formula & theory & remark & result \\
\hline
the reaction SiHCl3* → SiCl3* + H* on Si-terminated PtSi(011) (axes b < a < c) & rev-vdW-DF2 & - & Si-H bond length in the transition state (breaking bond) 1.63 Å; magnitude of the imaginary frequency at the transition state in the rigid-slab approximation 100 1/cm; transition-state net Bader charge of the adsorbate -0.28 e; ΔE_ZPE‡ for the forward reaction -0.09 eV \\
Si3H8* + Cl* → SiH3SiH2SiH2* + HCl* on Si-terminated C54-TiSi2(111) & rev-vdW-DF2 & - & Si-H bond length in the transition state (breaking bond) 1.84 Å; hydrogen-chlorine distance in the activated complex (bond being formed) 1.58 Å; magnitude of the imaginary frequency at the transition state in the rigid-slab approximation 790 1/cm; transition-state net Bader charge of the adsorbate -0.60 e; ΔE_ZPE‡ for the forward reaction -0.07 eV \\
the reaction SiH3I* → SiH2I* + H* on Si-terminated CoSi2(111) & rev-vdW-DF2 & the saddle is mainly another motion than the bond's breaking & Si-H bond length in the transition state (breaking bond) 1.53 Å; magnitude of the imaginary frequency at the transition state in the rigid-slab approximation 80 1/cm; transition-state net Bader charge of the adsorbate 0.01 e; ΔE_ZPE‡ for the forward reaction -0.04 eV \\
surface step SiHF2(ads) → SiF2(ads) + H(ads) on CsCl-structured RuSi(110) with mixed Ru/Si termination & rev-vdW-DF2 & - & Si-H bond length in the transition state (breaking bond) 3.47 Å; magnitude of the imaginary frequency at the transition state in the rigid-slab approximation 464 1/cm; transition-state net Bader charge of the adsorbate 0.05 e; ΔE_ZPE‡ for the forward reaction -0.09 eV \\
the reaction SiH2Cl2* → SiHCl2* + H* on Si-terminated NbSi2(10-12) & rev-vdW-DF2 & - & Si-H bond length in the transition state (breaking bond) 1.95 Å; magnitude of the imaginary frequency at the transition state in the rigid-slab approximation 436 1/cm; transition-state net Bader charge of the adsorbate -0.73 e; ΔE_ZPE‡ for the forward reaction -0.05 eV \\